Computed values

According to DFT (PBE), SrPbSn2O6 in P4/mmm has a cell volume per atom of 14.0 Å³/atom.